Calculated properties

Task: estimate the scalar-relativistic MP2 result for an isolated pair of neutral Fe and La atoms (lowest electronic state found, classical scattering by the repulsive part of the potential, by centre-of-mass energy) (remark: not checked against measurements; less sure, as one determinant describes the pair poorly; far from CCSD(T), as second order isn't enough).
Answer: momentum-transfer cross section (at 100 eV) 3.97 Å², momentum-transfer cross section (at 300 eV) 2.65 Å² and momentum-transfer cross section (at 1000 eV) 1.52 Å²

Task: estimate the scalar-relativistic CCSD(T) result for a free pair of neutral sodium and lanthanum atoms (CM-frame energies, classical scattering off the repulsive wall of the lowest electronic state found) (remark: not checked against measurements; less sure, as one determinant describes the pair poorly).
Answer: momentum-transfer cross section (at 100 eV) 3.96 Å², momentum-transfer cross section (at 300 eV) 2.23 Å², momentum-transfer cross section (at 1000 eV) 1.12 Å² and momentum-transfer cross section (at 3000 eV) 0.529 Å²

Q: What does scalar-relativistic Hartree-Fock give for a free pair of neutral germanium and antimony atoms (CM-frame energies, classical scattering off the repulsive wall of the lowest electronic state found) (remark: not checked against measurements)?
A: The momentum-transfer cross section (at 100 eV) is 4.66 Å², the momentum-transfer cross section (at 300 eV) is 2.97 Å², the momentum-transfer cross section (at 1000 eV) is 1.67 Å² and the momentum-transfer cross section (at 3000 eV) is 0.868 Å².

Q: What does scalar-relativistic PBE0 give for a free pair of neutral nitrogen and chlorine atoms (CM-frame energies, classical scattering off the repulsive wall of the lowest electronic state found) (remark: not checked against measurements)?
A: The momentum-transfer cross section (at 100 eV) is 2.01 Å², the momentum-transfer cross section (at 300 eV) is 1.14 Å², the momentum-transfer cross section (at 1000 eV) is 0.464 Å² and the momentum-transfer cross section (at 3000 eV) is 0.182 Å².

Q: What does scalar-relativistic ωB97M-V give for a free pair of neutral lanthanum and gold atoms (CM-frame energies, classical scattering off the repulsive wall of the lowest electronic state found) (remark: not checked against measurements)?
A: The momentum-transfer cross section (at 100 eV) is 5.68 Å², the momentum-transfer cross section (at 300 eV) is 3.83 Å², the momentum-transfer cross section (at 1000 eV) is 2.29 Å² and the momentum-transfer cross section (at 3000 eV) is 1.29 Å².

Task: estimate the scalar-relativistic MP2 result for an isolated pair of neutral Cl and Lu atoms (lowest electronic state found, classical scattering by the repulsive part of the potential, by centre-of-mass energy) (remark: not checked against measurements; less sure, as one determinant describes the pair poorly).
Answer: momentum-transfer cross section (at 100 eV) 4.09 Å², momentum-transfer cross section (at 300 eV) 2.51 Å² and momentum-transfer cross section (at 1000 eV) 1.32 Å²

Q: What does scalar-relativistic LDA give for a free pair of neutral carbon and cesium atoms (CM-frame energies, classical scattering off the repulsive wall of the lowest electronic state found) (remark: not checked against measurements)?
A: The momentum-transfer cross section (at 100 eV) is 3.10 Å², the momentum-transfer cross section (at 300 eV) is 1.73 Å², the momentum-transfer cross section (at 1000 eV) is 0.807 Å² and the momentum-transfer cross section (at 3000 eV) is 0.349 Å².

Task: estimate the scalar-relativistic LDA result for an isolated pair of neutral Ni and Tc atoms (lowest electronic state found, classical scattering by the repulsive part of the potential, by centre-of-mass energy) (remark: not checked against measurements).
Answer: momentum-transfer cross section (at 100 eV) 3.66 Å², momentum-transfer cross section (at 300 eV) 2.38 Å², momentum-transfer cross section (at 1000 eV) 1.37 Å² and momentum-transfer cross section (at 3000 eV) 0.743 Å²